Calculated properties

r2SCAN+rVV10 run on Ga₂BeTe₄ (I-4), V_Te×, Te-rich finished: E_f = 2.37 eV